cubic Y2O3 (Ia-3, No. 206), vacant oxygen site, q = 0 / r2SCAN (remark: leaves out electrons in basins with no nucleus) / q_Bader(Y) at 2.3 Å from the defect centre (mean of 2 atoms, lower-valued of 2 distinct sets there): 1.94 e / q_Bader(Y) for one atom 2.3 Å from the defect center (higher of 2 distinct values at this distance): 2.02 e / Bader charge of one Y atom 2.4 Å from the defect center: 2.06 e / average partial charge from Bader analysis of 4 oxygen atoms 2.9 Å away from the defect center: -1.48 e / Bader charge of one O atom 3.1 Å from the defect center: -1.49 e / average partial charge from Bader analysis of 4 oxygen atoms 3.5 Å away from the defect center: -1.47 e